Simulation summary

| compound | space group | theory | remark | result |
|---|---|---|---|---|
| MgSnAsP | I212121 | r²SCAN+rVV10 | - | main component V_zz of the EFG tensor at As -21.4 ×10²¹ V/m²; EFG asymmetry parameter η at the As site 0.67; As quadrupolar coupling constant C_Q (absolute value) 161 MHz; max. NQR freq. (As) 86.2 MHz; main component V_zz of the EFG tensor at P -8.49 ×10²¹ V/m²; EFG asymmetry parameter η at the P site 0.75 |
| FeSbAs | P21/c | DFT (r2SCAN) | - | ⟨q_Bader⟩(Fe) 0.25 e; ⟨q_Bader⟩(Sb) 0.16 e; ⟨q_Bader⟩(As) -0.41 e |
| tetragonal ScZr3Zn4 | P4/mmm | DFT (r2SCAN) | metallic, and in good metals electrons carry most of the heat | Pugh's ratio B/G 2.22; longitudinal elastic wave velocity (v_l) 5.06 km s⁻¹; transverse sound velocity 2.69 km s⁻¹; Debye-averaged speed of sound 3.00 km s⁻¹; Debye temperature 339 K; amorphous limit of the lattice thermal conductivity 0.83 W/mK |
| orthorhombic IrInGa | Pnma | DFT (r2SCAN) | - | Ga quadrupolar coupling constant C_Q (absolute value) 20.3 MHz; max. NQR freq. (Ga) 10.4 MHz |
| cubic Cu3MoS4 | P-43m | DFT (r2SCAN) | - | on-site magnetic moment m_Cu 0.04 Bohr magnetons; on-site magnetic moment m_Mo 0.54 Bohr magnetons |
| trigonal SrPdRuO6 | P312 | DFT (r2SCAN) | - | mean Bader atomic volume of strontium 17.7 Å3; mean Bader atomic volume of palladium 10.9 Å3; mean Bader atomic volume of ruthenium 9.5 Å3; mean Bader atomic volume of oxygen 14.3 Å3 |
| trigonal Ti4SbAs2P | P-3m1 | DFT (r2SCAN) | - | PDOS(E_F) of titanium 3d orbitals per eV per atom of Ti 1.07; PDOS(E_F) of antimony 5s orbitals per eV per atom of Sb 0.004; PDOS(E_F) of antimony 5p orbitals per eV per atom of Sb 0.11; PDOS(E_F) of arsenic 4s orbitals per eV per atom of As 0.006; PDOS(E_F) of arsenic 4p orbitals per eV per atom of As 0.062; PDOS(E_F) of phosphorus 3p orbitals per eV per atom of P 0.043 |
| monoclinic LiMnBr3 | P21/m | r²SCAN+U+rVV10 shifted to the HSE06 gap | - | threshold energy for direct absorption of 1 per micrometer 4.92 eV; calculated E_onset − E_g 0.24 eV; threshold energy for direct absorption of 10 per micrometer 5.58 eV; α at 589 nm (direct transitions only) 0.00 per μm; ideal solar cell efficiency η (thickness L = 0.5 μm, direct absorption) 0.0 % |
| Y2AgGe | P21/m | DFT (r2SCAN) | - | E_form -0.66 eV per atom |
| monoclinic C13H9BrN2O2 | P21 | r²SCAN+rVV10 shifted to the HSE06 gap | - | RI at 589 nm (vibration direction 16° from a) 1.68; b-axis refractive index at 589 nm 2.14; n (λ = 589 nm, E at 12° to c) 2.76 |
| orthorhombic Sr3Pt4Sb4 | Immm | r²SCAN+rVV10 | - | electronic density of states at the Fermi level N(E_F) 0.46 per eV per atom |
| orthorhombic LaAgZn2 | Pnma | DFT (r2SCAN) | - | unscreened Drude plasma energy 2.99 eV; smallest eigenvalue of the unscreened plasma frequency tensor 2.75 eV; position of the lowest plasmon resonance 11.86 eV; plasmonic FOM (−Re ε/Im ε) at 633 nm 0.27; solar absorptance of an opaque sample 36 %; visible light transmittance of a 10 nm film 23 % |